Calculations on a (001) slab of BaPtGe (barium platinum germanide) (space group P2₁3, No. 198) (13.7 Å thick layer) with DFT (PBE) yield a mean distance to the nearest neighbour of 2.688 Å, a distance between the film's outermost nuclei of 12.11 Å and a shortest distance between two atoms of 2.406 Å. With DFT-LDA, we obtain for the (010) surface of Na5LiC6 (space group Imm2) (12.1 Å film) an electron affinity of 1.63 eV.